* hexagonal LaPdCd in P-62m, r2SCAN-relaxed structure: DFT-r2SCAN mean Fermi velocity 4.10 ×10⁵ m/s
* orthorhombic LaMg2Pd in Cmcm, relaxed using the r2SCAN functional, a the shortest axis and b the longest: r2SCAN + spin-orbit coupling mean Fermi velocity 4.42 ×10⁵ m/s